Q: What does r2SCAN+D3(BJ) give for WHf2S5Te (P3m1) (remark: without LO-TO splitting)?
A: The maximum zone-center phonon frequency (no LO-TO splitting) is 412 cm-1.